MgAl in P-6m2, hexagonal; r2SCAN; atomic volume: 18.9 Å3/atom
ScOs4B4 in I41/acd; PBEsol; atomic volume: 11.3 Å3/atom
La2AcTaNb2O12 in Cc, monoclinic; HSEsol; atomic volume: 13.5 Å3/atom
Mg2CdSb2 in P42/nmc; r²SCAN+rVV10; atomic volume: 29.3 Å3/atom
Ru2Te3Se in P21, monoclinic; HSE06; atomic volume: 20.7 Å3/atom
MgIrIn in P42/mmc, tetragonal; r2SCAN; atomic volume: 20.4 Å3/atom
W2MnCoB2 in Pmn21, orthorhombic; r2SCAN; atomic volume: 10.4 Å3/atom
Ti2NbO6 in C2/m, monoclinic; r²SCAN+U; atomic volume: 10.9 Å3/atom
Ge5AsTe4 in I4/mmm, tetragonal; r²SCAN+rVV10; atomic volume: 24.8 Å3/atom
IrPTe in Pbca, orthorhombic; HSE06; atomic volume: 18.6 Å3/atom
LiBe5(NO2)F12 in P1, triclinic; r²SCAN+rVV10; atomic volume: 14.2 Å3/atom
Cr2ZrVO6 in P-31c, trigonal; r2SCAN; atomic volume: 10.5 Å3/atom
Ho4CSe3 in Cmmm; r2SCAN; atomic volume: 21.6 Å3/atom
Mn3SbTe2 in Cm, monoclinic; r2SCAN; atomic volume: 30.9 Å3/atom
MgRuN2 in Pna21, orthorhombic; HSE06; atomic volume: 12.3 Å3/atom
Sc4MgTiOs4 in P4/m, tetragonal; PBEsol; atomic volume: 16.6 Å3/atom